Relaxed structures from a DFT study of the reaction PH3(g) + CH3* → PH2* + CH4(g) (exchange with a surface group; the molecule's H atom bonds to the surface group's C atom, and the rest of the molecule stays on the surface) at a surface In atom at the trench's edge on otherwise clean InAs(001)-β2(2×4)

They can include metastable forms and reference structures, such as a clean host or a free molecule. Learned potentials proposed many of the starting structures, and made any amorphous part.

A slab (As56CH31In44P), relaxed in r2SCAN+rVV10 with the first 56 atoms held:
133
Lattice="17.2042 0 0 0 17.2042 0 0 0 25" pbc="T T F"
H 0.987 0 6
H 3.314 0 6
H 7.615 0 6
H 9.589 0 6
H 11.916 0 6
H 16.217 0 6
H 3.314 4.301 6
H 5.288 4.301 6
H 7.615 4.301 6
H 11.916 4.301 6
H 13.89 4.301 6
H 16.217 4.301 6
H 0.987 8.602 6
H 3.314 8.602 6
H 7.615 8.602 6
H 9.589 8.602 6
H 11.916 8.602 6
H 16.217 8.602 6
H 3.314 12.903 6
H 5.288 12.903 6
H 7.615 12.903 6
H 11.916 12.903 6
H 13.89 12.903 6
H 16.217 12.903 6
As 2.15 0 6.994
As 6.452 0 6.994
As 10.753 0 6.994
As 15.054 0 6.994
As 2.15 4.301 6.994
As 6.452 4.301 6.994
As 10.753 4.301 6.994
As 15.054 4.301 6.994
As 2.15 8.602 6.994
As 6.452 8.602 6.994
As 10.753 8.602 6.994
As 15.054 8.602 6.994
As 2.15 12.903 6.994
As 6.452 12.903 6.994
As 10.753 12.903 6.994
As 15.054 12.903 6.994
In 2.15 2.15 8.514
In 6.452 2.15 8.514
In 10.753 2.15 8.514
In 15.054 2.15 8.514
In 2.15 6.452 8.514
In 6.452 6.452 8.514
In 10.753 6.452 8.514
In 15.054 6.452 8.514
In 2.15 10.753 8.514
In 6.452 10.753 8.514
In 10.753 10.753 8.514
In 15.054 10.753 8.514
In 2.15 15.054 8.514
In 6.452 15.054 8.514
In 10.753 15.054 8.514
In 15.054 15.054 8.514
As 12.897 2.111 9.969
As 0.049 2.248 9.964
As 4.322 2.173 10.026
As 8.619 2.269 10.024
As 8.619 6.333 10.017
As 4.324 6.421 10.029
As 12.898 10.721 9.962
As 4.323 10.79 10.024
As 8.624 10.824 10.034
As 0.049 10.857 9.964
As 4.326 15.028 10.03
As 8.62 14.958 10.026
As 12.971 6.445 10.14
As 17.194 6.421 10.126
As 12.973 15.047 10.132
As 17.191 15.017 10.132
In 8.707 0.018 11.361
In 4.375 8.608 11.448
In 8.736 8.558 11.378
In 4.387 0 11.47
In 16.981 0.123 11.477
In 16.957 8.729 11.47
In 13.309 0.072 11.557
In 13.085 4.172 11.624
In 4.425 4.292 11.628
In 13.289 8.694 11.562
In 13.171 12.786 11.591
In 4.433 12.907 11.634
In 17.138 4.233 11.681
In 8.7 4.312 11.724
In 17.13 12.83 11.698
In 8.681 12.894 11.686
As 2.094 0.009 12.846
As 10.954 8.549 12.831
As 2.084 8.622 12.83
As 6.568 8.622 12.828
As 10.944 17.192 12.796
As 6.573 0.001 12.852
As 15.118 3.434 13.219
As 2.242 4.291 13.203
As 10.855 4.3 13.216
As 2.25 12.908 13.205
As 10.889 12.906 13.206
As 15.167 0.928 13.252
As 6.53 4.264 13.309
As 15.161 9.513 13.26
As 15.117 12.016 13.256
As 6.541 12.911 13.32
In 2.898 1.986 14.341
In 2.845 6.619 14.306
In 2.886 10.598 14.327
In 10.253 10.588 14.278
In 2.899 15.221 14.322
In 10.182 15.214 14.305
In 10.426 1.971 14.42
In 6.398 6.657 14.545
In 11.001 6.596 14.615
In 6.533 10.523 14.635
In 6.57 1.885 14.68
In 6.559 15.302 14.659
H 13.493 5.915 15.478
H 13.864 2.662 15.656
As 8.687 7.451 15.762
P 12.671 2.007 16.039
C 12.698 6.483 15.965
As 8.665 1.255 16.232
As 4.424 7.357 16.23
H 13.061 7.483 16.199
As 4.457 9.84 16.239
As 8.663 9.888 16.209
As 4.458 15.957 16.246
As 4.457 1.238 16.256
As 8.656 15.973 16.253
H 13.205 0.803 16.54
H 12.404 5.981 16.887
H 8.652 7.018 17.211
H 12.426 2.656 17.269

A slab (As56CH31In44P), relaxed in r2SCAN+rVV10 with the first 56 atoms held:
133
Lattice="17.2042 0 0 0 17.2042 0 0 0 25" pbc="T T F"
H 0.987 0 6
H 3.314 0 6
H 7.615 0 6
H 9.589 0 6
H 11.916 0 6
H 16.217 0 6
H 3.314 4.301 6
H 5.288 4.301 6
H 7.615 4.301 6
H 11.916 4.301 6
H 13.89 4.301 6
H 16.217 4.301 6
H 0.987 8.602 6
H 3.314 8.602 6
H 7.615 8.602 6
H 9.589 8.602 6
H 11.916 8.602 6
H 16.217 8.602 6
H 3.314 12.903 6
H 5.288 12.903 6
H 7.615 12.903 6
H 11.916 12.903 6
H 13.89 12.903 6
H 16.217 12.903 6
As 2.15 0 6.994
As 6.452 0 6.994
As 10.753 0 6.994
As 15.054 0 6.994
As 2.15 4.301 6.994
As 6.452 4.301 6.994
As 10.753 4.301 6.994
As 15.054 4.301 6.994
As 2.15 8.602 6.994
As 6.452 8.602 6.994
As 10.753 8.602 6.994
As 15.054 8.602 6.994
As 2.15 12.903 6.994
As 6.452 12.903 6.994
As 10.753 12.903 6.994
As 15.054 12.903 6.994
In 2.15 2.15 8.514
In 6.452 2.15 8.514
In 10.753 2.15 8.514
In 15.054 2.15 8.514
In 2.15 6.452 8.514
In 6.452 6.452 8.514
In 10.753 6.452 8.514
In 15.054 6.452 8.514
In 2.15 10.753 8.514
In 6.452 10.753 8.514
In 10.753 10.753 8.514
In 15.054 10.753 8.514
In 2.15 15.054 8.514
In 6.452 15.054 8.514
In 10.753 15.054 8.514
In 15.054 15.054 8.514
As 12.898 2.108 9.97
As 4.323 2.172 10.026
As 0.048 2.261 9.963
As 8.62 2.273 10.024
As 8.618 6.338 10.017
As 4.324 6.423 10.029
As 12.899 10.719 9.963
As 4.324 10.791 10.023
As 8.623 10.832 10.033
As 0.049 10.852 9.964
As 4.326 15.028 10.03
As 8.621 14.964 10.028
As 12.973 6.44 10.144
As 17.189 6.41 10.132
As 12.973 15.041 10.13
As 17.193 15.006 10.124
In 8.711 0.023 11.364
In 16.999 0.117 11.446
In 4.373 8.61 11.448
In 8.731 8.566 11.374
In 4.39 -0.001 11.47
In 16.954 8.723 11.466
In 13.307 0.064 11.553
In 13.094 4.164 11.631
In 4.419 4.294 11.625
In 13.285 8.692 11.563
In 13.17 12.783 11.594
In 4.436 12.908 11.635
In 17.115 4.225 11.708
In 8.7 4.319 11.724
In 17.131 12.824 11.699
In 8.681 12.9 11.689
As 2.097 0.008 12.84
As 10.945 0.004 12.806
As 2.082 8.621 12.829
As 6.565 8.627 12.827
As 10.946 8.559 12.825
As 6.575 0.006 12.852
As 15.193 0.89 13.224
As 2.238 4.292 13.205
As 10.858 4.313 13.214
As 2.251 12.907 13.203
As 10.889 12.917 13.211
As 15.099 3.395 13.252
As 6.527 4.268 13.304
As 15.162 9.51 13.257
As 15.118 12.014 13.256
As 6.542 12.916 13.324
In 2.894 1.985 14.339
In 2.844 6.62 14.308
In 2.885 10.597 14.325
In 10.252 10.596 14.278
In 2.9 15.221 14.319
In 10.182 15.228 14.311
In 10.422 1.997 14.425
In 6.394 6.659 14.541
In 10.998 6.608 14.612
In 6.532 10.526 14.636
In 6.562 1.893 14.677
In 6.562 15.31 14.661
H 13.6 6.891 15.36
H 13.871 1.272 15.66
As 8.683 7.454 15.759
C 12.722 6.588 15.931
P 12.661 1.873 16.074
As 8.655 1.275 16.231
As 4.424 7.36 16.231
As 4.456 9.844 16.239
As 8.662 9.891 16.209
As 4.458 15.959 16.244
As 4.452 1.24 16.254
H 12.878 5.583 16.322
As 8.658 15.994 16.26
H 13.18 3.027 16.695
H 12.574 7.282 16.758
H 12.403 1.115 17.235
H 8.647 7.022 17.208

A slab (As56CH31In44P), relaxed in r2SCAN+rVV10 with the first 56 atoms held:
133
Lattice="17.2042 0 0 0 17.2042 0 0 0 25" pbc="T T F"
H 0.987 0 6
H 3.314 0 6
H 7.615 0 6
H 9.589 0 6
H 11.916 0 6
H 16.217 0 6
H 3.314 4.301 6
H 5.288 4.301 6
H 7.615 4.301 6
H 11.916 4.301 6
H 13.89 4.301 6
H 16.217 4.301 6
H 0.987 8.602 6
H 3.314 8.602 6
H 7.615 8.602 6
H 9.589 8.602 6
H 11.916 8.602 6
H 16.217 8.602 6
H 3.314 12.903 6
H 5.288 12.903 6
H 7.615 12.903 6
H 11.916 12.903 6
H 13.89 12.903 6
H 16.217 12.903 6
As 2.15 0 6.994
As 6.452 0 6.994
As 10.753 0 6.994
As 15.054 0 6.994
As 2.15 4.301 6.994
As 6.452 4.301 6.994
As 10.753 4.301 6.994
As 15.054 4.301 6.994
As 2.15 8.602 6.994
As 6.452 8.602 6.994
As 10.753 8.602 6.994
As 15.054 8.602 6.994
As 2.15 12.903 6.994
As 6.452 12.903 6.994
As 10.753 12.903 6.994
As 15.054 12.903 6.994
In 2.15 2.15 8.514
In 6.452 2.15 8.514
In 10.753 2.15 8.514
In 15.054 2.15 8.514
In 2.15 6.452 8.514
In 6.452 6.452 8.514
In 10.753 6.452 8.514
In 15.054 6.452 8.514
In 2.15 10.753 8.514
In 6.452 10.753 8.514
In 10.753 10.753 8.514
In 15.054 10.753 8.514
In 2.15 15.054 8.514
In 6.452 15.054 8.514
In 10.753 15.054 8.514
In 15.054 15.054 8.514
As 12.898 2.112 9.965
As 4.322 2.172 10.024
As 0.049 2.255 9.964
As 8.62 2.268 10.025
As 8.619 6.349 10.017
As 4.324 6.422 10.03
As 12.898 10.723 9.966
As 4.323 10.788 10.025
As 8.623 10.825 10.032
As 0.049 10.852 9.964
As 8.62 14.938 10.024
As 4.326 15.025 10.03
As 12.973 6.442 10.141
As 17.191 6.415 10.132
As 17.194 15.026 10.128
As 12.972 15.052 10.131
In 8.699 0.002 11.339
In 8.737 8.572 11.393
In 4.382 -0.001 11.468
In 16.976 0.131 11.478
In 4.377 8.608 11.453
In 16.965 8.725 11.472
In 13.33 0.078 11.551
In 13.112 4.166 11.62
In 4.419 4.292 11.624
In 13.266 8.691 11.569
In 13.142 12.795 11.595
In 4.441 12.905 11.635
In 17.115 4.228 11.698
In 8.701 4.326 11.713
In 17.158 12.838 11.682
In 8.682 12.878 11.7
As 2.094 0.011 12.846
As 2.084 8.619 12.836
As 6.566 8.623 12.835
As 10.94 8.55 12.835
As 6.573 17.202 12.844
As 10.948 17.19 12.78
As 2.24 4.29 13.203
As 10.87 4.301 13.217
As 15.157 9.53 13.248
As 15.132 12.035 13.219
As 2.257 12.907 13.207
As 10.88 12.893 13.206
As 15.17 0.918 13.263
As 15.105 3.419 13.252
As 6.531 4.268 13.301
As 6.542 12.9 13.328
In 2.904 1.988 14.34
In 10.24 1.981 14.292
In 2.845 6.613 14.311
In 2.888 10.596 14.332
In 2.903 15.223 14.32
In 10.208 15.209 14.292
In 10.447 10.564 14.418
In 6.392 6.657 14.549
In 10.991 6.6 14.618
In 6.564 15.295 14.647
In 6.569 1.889 14.662
In 6.549 10.513 14.656
H 13.552 7.068 15.444
H 13.838 11.366 15.656
As 8.68 7.447 15.768
C 12.724 6.55 15.931
P 12.697 10.619 16.025
H 13.009 5.513 16.108
As 8.683 1.235 16.23
As 4.418 7.354 16.236
As 4.45 9.84 16.243
As 8.656 9.885 16.22
As 4.47 15.956 16.24
As 8.667 15.956 16.235
As 4.474 1.235 16.252
H 13.314 9.43 16.462
H 12.499 7.029 16.884
H 8.642 6.997 17.212
H 12.427 11.198 17.284

A slab (As56CH31In44P), relaxed in r2SCAN+rVV10 with the first 56 atoms held:
133
Lattice="17.2042 0 0 0 17.2042 0 0 0 25" pbc="T T F"
H 0.987 0 6
H 3.314 0 6
H 7.615 0 6
H 9.589 0 6
H 11.916 0 6
H 16.217 0 6
H 3.314 4.301 6
H 5.288 4.301 6
H 7.615 4.301 6
H 11.916 4.301 6
H 13.89 4.301 6
H 16.217 4.301 6
H 0.987 8.602 6
H 3.314 8.602 6
H 7.615 8.602 6
H 9.589 8.602 6
H 11.916 8.602 6
H 16.217 8.602 6
H 3.314 12.903 6
H 5.288 12.903 6
H 7.615 12.903 6
H 11.916 12.903 6
H 13.89 12.903 6
H 16.217 12.903 6
As 2.15 0 6.994
As 6.452 0 6.994
As 10.753 0 6.994
As 15.054 0 6.994
As 2.15 4.301 6.994
As 6.452 4.301 6.994
As 10.753 4.301 6.994
As 15.054 4.301 6.994
As 2.15 8.602 6.994
As 6.452 8.602 6.994
As 10.753 8.602 6.994
As 15.054 8.602 6.994
As 2.15 12.903 6.994
As 6.452 12.903 6.994
As 10.753 12.903 6.994
As 15.054 12.903 6.994
In 2.15 2.15 8.514
In 6.452 2.15 8.514
In 10.753 2.15 8.514
In 15.054 2.15 8.514
In 2.15 6.452 8.514
In 6.452 6.452 8.514
In 10.753 6.452 8.514
In 15.054 6.452 8.514
In 2.15 10.753 8.514
In 6.452 10.753 8.514
In 10.753 10.753 8.514
In 15.054 10.753 8.514
In 2.15 15.054 8.514
In 6.452 15.054 8.514
In 10.753 15.054 8.514
In 15.054 15.054 8.514
As 12.898 2.108 9.966
As 0.049 2.249 9.964
As 4.323 2.173 10.025
As 8.621 2.276 10.027
As 4.325 6.423 10.029
As 8.619 6.353 10.02
As 12.899 10.714 9.965
As 4.323 10.789 10.024
As 8.622 10.83 10.03
As 0.048 10.862 9.962
As 8.619 14.943 10.025
As 4.325 15.027 10.03
As 12.972 6.437 10.141
As 17.193 6.402 10.124
As 12.973 15.045 10.134
As 17.191 15.016 10.133
In 8.699 0.008 11.339
In 8.734 8.58 11.392
In 16.98 8.717 11.441
In 4.382 0 11.468
In 16.973 0.124 11.476
In 4.378 8.609 11.451
In 13.331 0.073 11.552
In 13.115 4.163 11.621
In 4.422 4.294 11.624
In 13.261 8.682 11.571
In 13.146 12.783 11.596
In 4.434 12.907 11.635
In 17.116 4.22 11.699
In 8.707 4.334 11.719
In 17.135 12.831 11.703
In 8.679 12.883 11.7
As 2.093 0.011 12.845
As 6.574 0.002 12.844
As 2.086 8.619 12.828
As 6.564 8.626 12.835
As 10.934 8.567 12.84
As 10.947 17.201 12.781
As 2.241 4.29 13.2
As 10.878 4.313 13.228
As 15.182 9.495 13.22
As 15.11 11.999 13.245
As 2.25 12.909 13.208
As 10.878 12.899 13.202
As 15.171 0.913 13.264
As 15.107 3.416 13.254
As 6.534 4.273 13.304
As 6.535 12.905 13.324
In 2.903 1.987 14.338
In 10.242 1.989 14.299
In 2.842 6.615 14.306
In 2.881 10.596 14.328
In 2.902 15.225 14.32
In 10.207 15.216 14.288
In 10.434 10.582 14.426
In 10.983 6.619 14.622
In 6.389 6.662 14.552
In 6.563 15.299 14.646
In 6.569 1.893 14.663
In 6.535 10.52 14.651
H 13.526 7.173 15.451
H 13.893 9.986 15.663
As 8.67 7.463 15.774
C 12.696 6.683 15.963
P 12.667 10.556 16.073
As 8.682 1.237 16.232
H 12.993 5.671 16.236
As 4.41 7.356 16.234
As 4.44 9.841 16.241
As 8.635 9.902 16.22
As 4.47 15.959 16.24
As 8.667 15.959 16.233
As 4.473 1.238 16.252
H 13.13 11.794 16.561
H 12.442 7.237 16.866
H 8.633 7.016 17.219
H 12.488 9.894 17.306

A slab (As56H27In44P), relaxed in r2SCAN+rVV10 with the first 56 atoms held:
128
Lattice="17.2042 0 0 0 17.2042 0 0 0 25" pbc="T T F"
H 0.987 0 6
H 3.314 0 6
H 7.615 0 6
H 9.589 0 6
H 11.916 0 6
H 16.217 0 6
H 3.314 4.301 6
H 5.288 4.301 6
H 7.615 4.301 6
H 11.916 4.301 6
H 13.89 4.301 6
H 16.217 4.301 6
H 0.987 8.602 6
H 3.314 8.602 6
H 7.615 8.602 6
H 9.589 8.602 6
H 11.916 8.602 6
H 16.217 8.602 6
H 3.314 12.903 6
H 5.288 12.903 6
H 7.615 12.903 6
H 11.916 12.903 6
H 13.89 12.903 6
H 16.217 12.903 6
As 2.15 0 6.994
As 6.452 0 6.994
As 10.753 0 6.994
As 15.054 0 6.994
As 2.15 4.301 6.994
As 6.452 4.301 6.994
As 10.753 4.301 6.994
As 15.054 4.301 6.994
As 2.15 8.602 6.994
As 6.452 8.602 6.994
As 10.753 8.602 6.994
As 15.054 8.602 6.994
As 2.15 12.903 6.994
As 6.452 12.903 6.994
As 10.753 12.903 6.994
As 15.054 12.903 6.994
In 2.15 2.15 8.514
In 6.452 2.15 8.514
In 10.753 2.15 8.514
In 15.054 2.15 8.514
In 2.15 6.452 8.514
In 6.452 6.452 8.514
In 10.753 6.452 8.514
In 15.054 6.452 8.514
In 2.15 10.753 8.514
In 6.452 10.753 8.514
In 10.753 10.753 8.514
In 15.054 10.753 8.514
In 2.15 15.054 8.514
In 6.452 15.054 8.514
In 10.753 15.054 8.514
In 15.054 15.054 8.514
As 12.898 2.099 9.964
As 4.324 2.166 10.025
As 8.621 2.246 10.024
As 0.049 2.251 9.962
As 4.326 6.42 10.03
As 8.623 6.373 10.033
As 12.897 10.731 9.972
As 4.324 10.787 10.023
As 0.049 10.858 9.958
As 8.618 10.859 10.023
As 8.621 14.92 10.03
As 4.325 15.021 10.028
As 17.191 6.417 10.128
As 12.969 6.455 10.137
As 12.969 15.04 10.137
As 17.194 15.02 10.124
In 8.699 17.182 11.35
In 8.719 8.626 11.388
In 16.977 0.122 11.47
In 4.374 8.608 11.452
In 16.946 8.733 11.464
In 4.381 17.195 11.468
In 13.33 0.066 11.554
In 13.198 4.177 11.561
In 4.413 4.288 11.619
In 13.295 8.691 11.569
In 13.101 12.791 11.646
In 4.433 12.902 11.641
In 17.133 4.228 11.688
In 8.681 4.31 11.684
In 17.117 12.835 11.687
In 8.702 12.873 11.745
As 2.092 0.003 12.843
As 2.074 8.633 12.814
As 6.558 8.611 12.847
As 10.944 8.755 12.83
As 6.57 17.188 12.847
As 10.947 17.2 12.791
As 15.123 3.416 13.245
As 10.913 4.224 13.187
As 2.241 4.285 13.202
As 15.116 12.028 13.244
As 2.239 12.906 13.193
As 15.175 0.913 13.257
As 6.532 4.249 13.303
As 15.163 9.523 13.262
As 10.863 12.838 13.266
As 6.529 12.888 13.328
In 10.461 6.608 14.15
In 10.19 1.937 14.343
In 2.892 1.977 14.34
In 2.798 6.628 14.299
In 2.865 10.603 14.331
In 2.895 15.211 14.318
In 10.236 15.18 14.282
In 6.299 6.632 14.538
In 6.552 1.865 14.672
In 6.556 10.509 14.667
In 6.561 15.276 14.652
In 10.735 10.575 14.787
H 13.527 11.324 15.627
As 8.57 7.485 15.8
As 4.362 7.36 16.239
As 4.427 9.841 16.236
As 4.462 15.947 16.239
As 8.673 15.921 16.223
As 4.457 1.226 16.258
As 8.644 1.199 16.273
As 8.609 9.892 16.262
P 12.744 10.361 16.322
H 8.788 6.897 17.173
H 12.203 11.327 17.217

A slab (As56H27In44P), relaxed in r2SCAN+rVV10 with the first 56 atoms held:
128
Lattice="17.2042 0 0 0 17.2042 0 0 0 25" pbc="T T F"
H 0.987 0 6
H 3.314 0 6
H 7.615 0 6
H 9.589 0 6
H 11.916 0 6
H 16.217 0 6
H 3.314 4.301 6
H 5.288 4.301 6
H 7.615 4.301 6
H 11.916 4.301 6
H 13.89 4.301 6
H 16.217 4.301 6
H 0.987 8.602 6
H 3.314 8.602 6
H 7.615 8.602 6
H 9.589 8.602 6
H 11.916 8.602 6
H 16.217 8.602 6
H 3.314 12.903 6
H 5.288 12.903 6
H 7.615 12.903 6
H 11.916 12.903 6
H 13.89 12.903 6
H 16.217 12.903 6
As 2.15 0 6.994
As 6.452 0 6.994
As 10.753 0 6.994
As 15.054 0 6.994
As 2.15 4.301 6.994
As 6.452 4.301 6.994
As 10.753 4.301 6.994
As 15.054 4.301 6.994
As 2.15 8.602 6.994
As 6.452 8.602 6.994
As 10.753 8.602 6.994
As 15.054 8.602 6.994
As 2.15 12.903 6.994
As 6.452 12.903 6.994
As 10.753 12.903 6.994
As 15.054 12.903 6.994
In 2.15 2.15 8.514
In 6.452 2.15 8.514
In 10.753 2.15 8.514
In 15.054 2.15 8.514
In 2.15 6.452 8.514
In 6.452 6.452 8.514
In 10.753 6.452 8.514
In 15.054 6.452 8.514
In 2.15 10.753 8.514
In 6.452 10.753 8.514
In 10.753 10.753 8.514
In 15.054 10.753 8.514
In 2.15 15.054 8.514
In 6.452 15.054 8.514
In 10.753 15.054 8.514
In 15.054 15.054 8.514
As 12.897 2.111 9.968
As 4.323 2.173 10.025
As 0.049 2.255 9.964
As 8.62 2.266 10.024
As 8.618 6.337 10.015
As 4.325 6.423 10.03
As 12.899 10.719 9.963
As 4.324 10.788 10.025
As 8.621 10.833 10.029
As 0.049 10.854 9.965
As 8.62 14.948 10.024
As 4.326 15.026 10.03
As 12.971 6.441 10.144
As 17.192 6.414 10.13
As 12.971 15.05 10.134
As 17.193 15.019 10.129
In 8.701 0.007 11.351
In 8.721 8.569 11.369
In 4.38 0 11.468
In 16.973 0.126 11.473
In 4.37 8.608 11.454
In 16.953 8.725 11.47
In 13.331 0.077 11.554
In 13.119 4.165 11.626
In 4.414 4.293 11.626
In 13.293 8.693 11.564
In 13.175 12.787 11.589
In 4.432 12.905 11.636
In 17.111 4.229 11.698
In 8.701 4.317 11.717
In 17.131 12.831 11.695
In 8.682 12.891 11.695
As 2.092 0.011 12.844
As 6.571 -0.001 12.846
As 2.08 8.62 12.835
As 6.566 8.622 12.831
As 10.94 8.568 12.806
As 10.949 17.19 12.792
As 2.237 4.292 13.204
As 10.871 4.297 13.219
As 2.25 12.908 13.206
As 10.893 12.907 13.208
As 15.174 0.913 13.263
As 15.109 3.416 13.258
As 6.53 4.267 13.301
As 15.162 9.517 13.262
As 15.12 12.019 13.253
As 6.541 12.908 13.323
In 2.898 1.988 14.34
In 10.235 1.981 14.305
In 2.844 6.617 14.311
In 2.887 10.597 14.33
In 10.26 10.59 14.286
In 2.896 15.224 14.321
In 10.193 15.215 14.31
In 6.398 6.655 14.547
In 10.986 6.617 14.587
In 6.539 10.52 14.643
In 6.562 1.889 14.667
In 6.556 15.301 14.655
H 13.88 6.535 14.809
As 8.692 7.451 15.767
P 13.096 6.75 15.98
As 8.672 1.241 16.239
As 4.428 7.356 16.233
As 4.461 9.84 16.242
As 8.671 9.887 16.216
As 4.46 15.958 16.244
As 4.466 1.237 16.255
H 13.055 5.359 16.277
As 8.652 15.963 16.25
H 8.678 7.011 17.213

A slab (As56H27In44P), relaxed in r2SCAN+rVV10 with the first 56 atoms held:
128
Lattice="17.2042 0 0 0 17.2042 0 0 0 25" pbc="T T F"
H 0.987 0 6
H 3.314 0 6
H 7.615 0 6
H 9.589 0 6
H 11.916 0 6
H 16.217 0 6
H 3.314 4.301 6
H 5.288 4.301 6
H 7.615 4.301 6
H 11.916 4.301 6
H 13.89 4.301 6
H 16.217 4.301 6
H 0.987 8.602 6
H 3.314 8.602 6
H 7.615 8.602 6
H 9.589 8.602 6
H 11.916 8.602 6
H 16.217 8.602 6
H 3.314 12.903 6
H 5.288 12.903 6
H 7.615 12.903 6
H 11.916 12.903 6
H 13.89 12.903 6
H 16.217 12.903 6
As 2.15 0 6.994
As 6.452 0 6.994
As 10.753 0 6.994
As 15.054 0 6.994
As 2.15 4.301 6.994
As 6.452 4.301 6.994
As 10.753 4.301 6.994
As 15.054 4.301 6.994
As 2.15 8.602 6.994
As 6.452 8.602 6.994
As 10.753 8.602 6.994
As 15.054 8.602 6.994
As 2.15 12.903 6.994
As 6.452 12.903 6.994
As 10.753 12.903 6.994
As 15.054 12.903 6.994
In 2.15 2.15 8.514
In 6.452 2.15 8.514
In 10.753 2.15 8.514
In 15.054 2.15 8.514
In 2.15 6.452 8.514
In 6.452 6.452 8.514
In 10.753 6.452 8.514
In 15.054 6.452 8.514
In 2.15 10.753 8.514
In 6.452 10.753 8.514
In 10.753 10.753 8.514
In 15.054 10.753 8.514
In 2.15 15.054 8.514
In 6.452 15.054 8.514
In 10.753 15.054 8.514
In 15.054 15.054 8.514
As 12.898 2.113 9.968
As 4.324 2.173 10.026
As 0.049 2.256 9.965
As 8.62 2.268 10.025
As 8.617 6.336 10.013
As 4.325 6.423 10.031
As 12.9 10.717 9.962
As 0.049 10.849 9.967
As 4.324 10.786 10.026
As 8.619 10.842 10.023
As 4.327 15.025 10.031
As 8.62 14.951 10.023
As 12.972 6.44 10.146
As 17.192 6.414 10.132
As 12.971 15.05 10.132
As 17.194 15.017 10.128
In 8.701 0.009 11.351
In 8.705 8.576 11.353
In 4.38 -0.001 11.468
In 16.974 0.125 11.47
In 4.365 8.607 11.457
In 16.948 8.722 11.478
In 13.332 0.076 11.551
In 13.127 4.165 11.629
In 4.415 4.294 11.627
In 13.292 8.69 11.568
In 13.177 12.787 11.584
In 4.432 12.904 11.637
In 17.109 4.229 11.703
In 8.701 4.319 11.719
In 17.13 12.83 11.694
In 8.681 12.896 11.695
As 2.092 0.01 12.844
As 6.571 -0.001 12.847
As 2.079 8.618 12.843
As 6.564 8.621 12.832
As 10.924 8.575 12.778
As 10.95 17.189 12.79
As 2.239 4.293 13.206
As 10.875 4.29 13.216
As 2.25 12.906 13.207
As 10.895 12.91 13.204
As 15.174 0.907 13.26
As 15.11 3.408 13.264
As 6.532 4.266 13.303
As 15.155 9.522 13.269
As 15.118 12.025 13.252
As 6.542 12.907 13.323
In 2.899 1.987 14.339
In 10.237 1.976 14.307
In 2.853 6.616 14.316
In 2.892 10.596 14.332
In 10.26 10.59 14.272
In 2.897 15.223 14.32
In 10.193 15.215 14.309
In 11.006 6.621 14.552
In 6.416 6.654 14.551
In 6.547 10.519 14.644
In 6.563 1.888 14.669
In 6.557 15.3 14.655
P 13.298 6.699 15.622
As 8.721 7.449 15.763
As 8.674 1.238 16.24
As 4.443 7.356 16.235
H 13.055 7.953 16.249
As 4.469 9.84 16.242
As 8.686 9.884 16.213
As 4.461 15.957 16.243
As 8.654 15.96 16.25
As 4.467 1.236 16.255
H 12.906 5.96 16.774
H 8.709 7.008 17.209

A slab (As56H27In44P), relaxed in r2SCAN+rVV10 with the first 56 atoms held:
128
Lattice="17.2042 0 0 0 17.2042 0 0 0 25" pbc="T T F"
H 0.987 0 6
H 3.314 0 6
H 7.615 0 6
H 9.589 0 6
H 11.916 0 6
H 16.217 0 6
H 3.314 4.301 6
H 5.288 4.301 6
H 7.615 4.301 6
H 11.916 4.301 6
H 13.89 4.301 6
H 16.217 4.301 6
H 0.987 8.602 6
H 3.314 8.602 6
H 7.615 8.602 6
H 9.589 8.602 6
H 11.916 8.602 6
H 16.217 8.602 6
H 3.314 12.903 6
H 5.288 12.903 6
H 7.615 12.903 6
H 11.916 12.903 6
H 13.89 12.903 6
H 16.217 12.903 6
As 2.15 0 6.994
As 6.452 0 6.994
As 10.753 0 6.994
As 15.054 0 6.994
As 2.15 4.301 6.994
As 6.452 4.301 6.994
As 10.753 4.301 6.994
As 15.054 4.301 6.994
As 2.15 8.602 6.994
As 6.452 8.602 6.994
As 10.753 8.602 6.994
As 15.054 8.602 6.994
As 2.15 12.903 6.994
As 6.452 12.903 6.994
As 10.753 12.903 6.994
As 15.054 12.903 6.994
In 2.15 2.15 8.514
In 6.452 2.15 8.514
In 10.753 2.15 8.514
In 15.054 2.15 8.514
In 2.15 6.452 8.514
In 6.452 6.452 8.514
In 10.753 6.452 8.514
In 15.054 6.452 8.514
In 2.15 10.753 8.514
In 6.452 10.753 8.514
In 10.753 10.753 8.514
In 15.054 10.753 8.514
In 2.15 15.054 8.514
In 6.452 15.054 8.514
In 10.753 15.054 8.514
In 15.054 15.054 8.514
As 12.897 2.11 9.967
As 4.323 2.173 10.025
As 0.049 2.255 9.964
As 8.62 2.267 10.025
As 8.618 6.338 10.014
As 4.325 6.423 10.031
As 12.898 10.716 9.964
As 4.324 10.787 10.025
As 8.621 10.834 10.028
As 0.049 10.855 9.965
As 8.62 14.949 10.024
As 4.326 15.026 10.03
As 12.971 6.444 10.144
As 17.193 6.416 10.129
As 17.193 15.02 10.13
As 12.972 15.05 10.134
In 8.701 0.007 11.351
In 8.724 8.57 11.367
In 4.38 0 11.469
In 16.973 0.128 11.475
In 4.37 8.608 11.455
In 16.954 8.727 11.47
In 13.331 0.077 11.556
In 13.121 4.166 11.62
In 4.416 4.293 11.627
In 13.289 8.692 11.571
In 13.176 12.787 11.586
In 4.432 12.905 11.636
In 17.112 4.23 11.696
In 8.701 4.319 11.716
In 17.131 12.833 11.694
In 8.681 12.892 11.694
As 2.092 0.012 12.845
As 6.571 0 12.847
As 2.081 8.621 12.836
As 6.568 8.622 12.83
As 10.937 8.554 12.811
As 10.949 17.186 12.792
As 2.237 4.293 13.203
As 10.872 4.291 13.214
As 2.25 12.908 13.207
As 10.893 12.904 13.206
As 15.173 0.917 13.264
As 15.109 3.42 13.256
As 6.532 4.266 13.302
As 15.162 9.518 13.263
As 15.12 12.021 13.251
As 6.541 12.908 13.322
In 2.899 1.988 14.341
In 10.24 1.977 14.307
In 2.844 6.617 14.311
In 2.888 10.598 14.33
In 10.259 10.585 14.278
In 2.898 15.224 14.321
In 10.193 15.211 14.31
In 6.398 6.655 14.546
In 10.978 6.598 14.597
In 6.539 10.52 14.641
In 6.565 1.889 14.67
In 6.557 15.301 14.655
H 13.861 6.558 14.842
As 8.691 7.452 15.771
P 13.065 6.512 16.024
As 8.676 1.239 16.24
As 4.429 7.356 16.233
H 13.094 7.929 16.154
As 4.463 9.84 16.242
As 8.675 9.888 16.215
As 4.462 15.958 16.244
As 4.468 1.237 16.255
As 8.654 15.96 16.25
H 8.674 7.014 17.218
